Calculated properties

a single Al adatom on 1.5% biaxially tensile-strained Mo(110) was studied in r²SCAN+rVV10, where its distance to the closest Mo atom at the transition state for the easiest surface hop equals 2.54 Å, its height h at the TS of the most favorable hop, above the top atom of the clean surface equals 2.00 Å, its Bader charge at the transition state for the most favourable hop equals 0.56 e and its magnitude of the adatom's Hirshfeld spin moment at the transition state of the lowest-barrier hop equals 0.00 μ_B.